Computed values

Within PBE+D3(BJ), AlBNP (P-6m2, #187) (-3% uniaxial deformation along [11-20]) is found to have an average volume per atom of 13.7 Å³ per atom.